Computed values

When intermetallic PdAgZn2 in Fm-3m, #225 is calculated with r2SCAN, the average DOS within approximately ±0.2 eV of the Fermi level is 0.290 states/eV per atom and the average v_F is 12.25 10⁵ m/s.
We ran HISS on a slab model of the (110) surface of intermetallic VRu (thickness ≈ 13 Å) and found that its calculated E_gap is 0.0 eV.
When a (001)-oriented surface of potassium tin bromide K2SnBr4 in C2/m, #12 (d_slab = 15.7 Å) is calculated with HISS, the ionization potential (IP) is 6.1 eV.
We ran HSEsol on a (100)-oriented surface of Ni6SnTeSe in I4mm, #107 (d_slab = 3.7 Å) and found that its calculated E_gap is 0.0 eV.
We ran r2SCAN on Ni substituting for Au in AuCu2SbS4 in I-42m (1 in 4) and found that its substitution energy is -0.7 eV.
When YGe2TaO8 in I-4m2 is calculated with r2SCAN, the elastic stiffness constant C13 is 135.4 GPa, the elastic stiffness constant C33 is 462.9 GPa, the elastic stiffness constant C44 is 83.35 GPa, the median energy of optical transitions is 8.993 eV and the Poisson's ratio (Voigt–Reuss–Hill average) is 0.312.
We ran DD-PBE0 on a neutral S vacancy (site 6 of 6) in CdHg3Zn2S6 in P3m1 (36-atom cell) (remark: doubtful) and found that its calculated largest eigenvalue gap in the neighborhood of the Fermi level is 0.825 eV and its calculated energy of the lowest unoccupied state relative to the highest occupied state is 0.825 eV.
When the cadmium tin oxide CdSn3O4 in P2_1/m, #11 is calculated with HSE06, the calculated largest eigenvalue gap in the neighborhood of the Fermi level is 0.506 eV and the calculated energy of the lowest unoccupied state relative to the highest occupied state is 0.506 eV.
We ran r2SCAN on a neutral vacant Ti site (VTi) in lanthanum titanium oxide La5Ti2O12 in C2/m, #12 (38-atom supercell) and found that its average DOS within approximately ±0.4 eV of the Fermi level is 1.030 states/eV per atom.
When intermetallic CaCu2Al3 in P6/mmm, #191 is calculated with PBEsol, the cell volume per atom is 17 Å³/atom.
We ran r2SCAN on Sb on the Te site (SbTe) (next to 2 Be and 2 Zn) in beryllium zinc telluride BeZn3Te4 in P-4m2, #115 (on 1 of 16 sublattice sites) and found that its substitution energy is 1.7 eV.
When a neutral vacant P site (VP) (next to 3 Ga and 1 In) in ordered In0.5Ga0.5P in P3m1, #156 (36-atom supercell) is calculated with PBE0, the maximum atom-resolved spin moment is 0.059 Bohr magnetons.
We ran HSE06 on MgCdS2 in Pmc21 and found that its calculated largest eigenvalue gap in the neighborhood of the Fermi level is 3.247 eV and its calculated energy of the lowest unoccupied state relative to the highest occupied state is 3.247 eV.
We ran r2SCAN on neutral interstitial La (La_i) in intermetallic MgLa9Sn2 in P4/mmm, #123 (24-atom cell, μ_i = μ_i(pure element)) and found that its E_form is 1.6 eV.
We ran r2SCAN on a neutral vacant Ir site (VIr) in iridium indium oxide IrInO4 in P2/c, #13 (24-atom cell, μ_i = μ_i(pure element)) (remark: doubtful) and found that its E_form is 6.6 eV.
When neutral Cu on the Ni site (CuNi) in intermetallic Pt2NiCu5 in Pbam, #55 (32-atom supercell) is calculated with PBEsol, the average DOS within approximately ±0.4 eV of the Fermi level is 0.728 states/eV per atom.
When Hf2W4Mo2Si15As in Amm2, #38 is calculated with r2SCAN, the average DOS within approximately ±0.4 eV of the Fermi level is 0.256 states/eV per atom.
When a neutral vacant Te site (VTe) (site 2 of 3) in InGa3Te3S in P3m1, #156 (32-atom supercell) is calculated with LDA, the calculated energy of the lowest unoccupied state relative to the highest occupied state is 0.188 eV.
When intermetallic Ta6Mo5Co in Immm, #71 is calculated with WC, the average DOS within approximately ±0.4 eV of the Fermi level is 0.645 states/eV per atom.
We ran HSE06 on trirutile-type Li2GeF6 and found that its calculated lowest direct band-gap energy E_dir is 8.804 eV.
When ordered Mo1.5W0.5O3 in R3, #146 is calculated with PBEsol, the cell volume per atom is 10 Å³/atom.
When a neutral vacant Pd site (VPd) in strontium palladium silicide SrPd4Si2 in P4_2/mnm, #136 (28-atom supercell) is calculated with r2SCAN, the average nearest-neighbor outward relaxation at the defect site is -0.010 angstrom and the maximum host-atom displacement Δr_max is 0.256 angstrom.
We ran TASK on Hf3S4Te2 in P-3m1, #164 and found that its average DOS within approximately ±0.4 eV of the Fermi level is 0.126 states/eV per atom.
We ran r2SCAN+SOC on Ag2ZnGeS4 in Pmn21 and found that its electron effective mass is 0.19 mₑ.